formula & symmetry & system & theory & remark & result \\
\hline
α-GaN & - & Tc atom occupying a Ga lattice site, charge 0, atom: N with 3 Ga at 1.94 to 1.95 Å and 1 Tc at 2.00 Å, 2.0 Å from the defect & PBEsol ΔSCF on r²SCAN geometries & such values missed their lab check & change in nitrogen 1s binding energy from its perfect-crystal value 0.01 eV \\
hydroxylated rutile SnO₂(110) with 4.7 terminal OH and 4.7 bridging OH per nm² & - & reaction OH* + H2O2 → OOH* + H2O (surface group's replacement), A = 1.29 nm² per surface cell & rev-vdW-DF2//r²SCAN+rVV10 & not checked against measurements; a lower path may exist; sensitive to the slab's thickness & forward reaction barrier from the adsorbed state 1.05 eV; transition state energy with respect to the isolated reactants 0.44 eV; activation energy of the reverse reaction starting from the adsorbed products 0.93 eV \\
protolytic elimination of HCl from WO(NH₂)₃Cl + NH₃ to form WO(NH₂)₄ in the gas phase & - & - & ωB97X-D3(BJ) & - & molar reaction entropy ΔrS at T = 298 K and p = 1 bar 0.5 J/(mol K); zero-point energy correction to the reaction enthalpy -9.3 kJ mol⁻¹ \\
cubic In₂O₃ & - & Zn–F complex (Zn(In)–F(O)), charge +1, spin 1/2, on the In site with 6 O at a mean 2.19 Å, about C1 symmetry, nucleus: In with 6 O at 2.17 to 2.22 Å, 2.22 Å from the atom with the most spin & PBEsol on HSE06 geometries & the isotropic part lacks core polarization & isotropic hyperfine coupling constant a_iso for ¹¹⁵In -65.3 MHz; anisotropic ¹¹⁵In hyperfine interaction constant b (A∥ = a + 2b) 0.69 MHz \\
HF-modified α-MoO₃(010) (7.0 molecules/nm² adsorbed on the bare surface) & - & surface area of 1.29 nm² per cell & r²SCAN+rVV10 & a rebuilt layer, which a real surface needn't reach; the slab may be too thin & change in the vacuum level from the unmodified surface, with potentials aligned deep in the slab -0.50 eV \\
splitting of surface-bound NiCl₂ into surface-bound NiCl and Cl on the Al/Ni-terminated (110) face of NiAl already carrying 5.3 C₂H₅ adsorbates per square nanometer & - & in-plane cell area 0.94 nm² & harmonic transition-state theory on RPBE//rev-vdW-DF2 & the layer rearranges into a lower form than its reference; the layer has a lower arrangement that the search missed; the saddle has no imaginary mode on a rigid slab; counts from the reactant's rearranged layer; the top may be too high, as its layer is in a higher form than the reactant's & log10(k1/s⁻¹), forward step, T = 200 °C 9.5; log10(k1/s⁻¹), forward step, T = 300 °C 10.1; log10(k1/s⁻¹), forward step, T = 400 °C 10.5 \\
a-In–Ga–Zn–O with cation ratio In:Ga:Zn = 1:1:4 & - & Zn atom (bonded to 5 O; 3.84 Å from the defect) at interstitial H (charge -1; as H on metal; nearest metals Zn at 1.7 Å, In at 2.0 Å, Zn at 2.8 Å, In at 3.3 Å and Zn at 3.4 Å) & r²SCAN & such values missed their lab check; a learned potential made the glass; usually not the lowest form at this charge & ⁶⁷Zn NQCC (C_Q) -18.4 MHz; EFG asymmetry parameter η 0.62 \\
TiAl3 & I4/mmm & Sc on Al's site, the lowest of the inequivalent sites, rich limits set by the pure elements or spontaneous vacancies, ignoring other compounds & PBEsol on r²SCAN geometries & not checked against measurements & solution energy of Sc under Ti-rich conditions, relative to bulk Sc -0.05 eV; solution energy of Sc under Al-rich conditions, relative to bulk Sc 0.49 eV \\
zinc-blende InP & F-43m & S on P's site next to a vacancy of P, charge +1, spin 1/2, about C1 symmetry, nucleus: In with 4 P at 2.55 to 2.56 Å, 4.23 Å from the atom with the most spin & r²SCAN on HSE06 geometries & this charge is never the stable one & site spin magnetisation (Voronoi-cell integration) 0.017 electrons \\
reaction Ir(C2H4)2(Cp)* → Ir(C2H4)(Cp)* + C2H4* on Ir(211) precovered with 7.7 O per nm² & - & in-plane cell area 1.82 nm² & optB88-vdW//rev-vdW-DF2 & the same calculation in rev-vdW-DF2 missed its lab check on clean surfaces' barriers; the clean surface was searched harder than the layer; it binds differently on the clean surface; the clean surface's value is doubtful & difference in gas-referenced transition-state energy between the covered and clean surfaces (covered − clean) 3.01 eV \\
4H-SiC & P63mc & As on Si's site next to interstitial H, on the quasi-cubic site of Si, net spin 1 μB at charge +1 and 0 μB at charge 0, in a metastable form at charge +1 & r²SCAN & one charge is never the lowest (negative U); such values missed their lab check & Franck–Condon energy EFC in final charge state +1, from the ground-state geometry of initial charge state 0 0.47 eV; Huang–Rhys factor on the q = +1 potential energy surface, starting from the q = 0 structure 7.2; effective phonon energy at charge +1, +1/0 configuration coordinate 60 meV; Franck–Condon energy EFC in final charge state 0, from the ground-state geometry of initial charge state +1 0.58 eV; Huang–Rhys factor on the q = 0 potential energy surface, starting from the q = +1 structure 7.9; effective phonon energy at charge 0, +1/0 configuration coordinate 69 meV \\
β-Si₃N₄(0001) (NH₂: 6.0 nm⁻², NH: 6.0 nm⁻²) & - & band of the less bonded N-H stretch of hydrogen-bonded NH2 bonded to Hf and Si (one mode per cell) at the reacting site before the step N-H* + N-HfCl3* → (N)2HfCl2* + HCl (earlier: HfCl4 binds at N-H and loses Cl as HCl), in-plane cell area of 1.5 nm² & PBEsol & not checked against measurements & IR intensity per cell from the dynamic dipole normal to the surface 0.0 km/mol \\
the aqueous equilibrium [Cd(C2H7O7P2)(H2O)4]⁺ ⇌ [Cd(C2H6O7P2)(H2O)4] + H⁺ & - & ligand, in any protonation state: 1-hydroxyethane-1,1-diphosphonate & ωB97M-V/C-PCM//B3LYP-D4 with no outer waters and a literature proton hydration energy & the same calculation in ωB97M-V/SMD missed its lab check & dissociation constant (pKa, 25 °C) -6.1 \\
a-In–Ga–Zn–O with cation ratio In:Ga:Zn = 2:3:1 & - & Ga atom (bonded to 4 O at 1.83 to 1.95 Å), quenched structure 6, no defects & r²SCAN with semicore states & such values missed their lab check; a learned potential made the glass & gallium-71 quadrupolar coupling C_Q 22.7 MHz \\
the reaction MoH2* + H* → MoH* + H2* on Mo/Si-terminated tetragonal MoSi2(110) & - & - & optB88-vdW//rev-vdW-DF2 & the same calculation in rev-vdW-DF2 missed its lab check; the saddle has no imaginary mode on a rigid slab & activation barrier from reactants adsorbed at infinite separation 0.69 eV \\
V_O near the interface of orthorhombic HfO₂ with its (100) face on amorphous SiO₂ & - & 4.5 Å into orthorhombic HfO₂ from interface 2, site bonded to 3 Hf & HSE06 & one site in one model; shallow levels aren't counted & favoured charge state with the Fermi level at the valence band edge of orthorhombic HfO₂ 2 e; q_stable at EF = E_CBM of orthorhombic HfO₂ -2 e \\